{"compound": "PdRb2Br3I", "space_group": "Amm2, orthorhombic", "method": "PET-MAD-S 1.6+D3(BJ) (machine-learned potential)", "ΘD (elastic) [K]": 137.7}
{"compound": "CrRh2", "space_group": "Cmcm", "method": "GGA-PBEsol", "ΘD (elastic) [K]": 526.8}
{"compound": "Sc2Zn", "space_group": "I4/mmm", "method": "GGA-PBEsol", "ΘD (elastic) [K]": 379.7}
{"compound": "Bi2Gd2S3O3", "space_group": "Cm, monoclinic", "method": "MACE-MPA-0 (machine-learned potential)", "ΘD (elastic) [K]": 181.1}
{"compound": "Li6AsSb", "space_group": "P-6m2, hexagonal", "method": "GGA-PBEsol", "ΘD (elastic) [K]": 388.7}
{"compound": "In3Al2PSb4", "space_group": "Cm", "method": "MACE-MPA-0 (machine-learned potential)", "ΘD (elastic) [K]": 219.2}
{"compound": "HfPd6Zn5", "space_group": "Cmmm", "method": "GGA-PBEsol", "ΘD (elastic) [K]": 319.6}
{"compound": "Nb2TaSi2", "space_group": "P4/mbm, tetragonal", "method": "r²SCAN", "ΘD (elastic) [K]": 491.6}
{"compound": "PdMoTiHf", "space_group": "P4mm, tetragonal", "method": "GGA-PBEsol", "ΘD (elastic) [K]": 310.1}
{"compound": "ZnHgPbS3", "space_group": "C2, monoclinic", "method": "PET-OMAD-S+D3(BJ) (machine-learned potential)", "ΘD (elastic) [K]": 205.6}
{"compound": "Hg2CdS3", "space_group": "Cc, monoclinic", "method": "MACE-MPA-0+D3(BJ) (machine-learned potential)", "ΘD (elastic) [K]": 159.6}
{"compound": "Ag2Au2Sn", "space_group": "Cm", "method": "HSE", "ΘD (elastic) [K]": 152.1}
{"compound": "AlCu2TeSe2", "space_group": "Cmc21, orthorhombic", "method": "GGA-PBEsol", "ΘD (elastic) [K]": 228.7}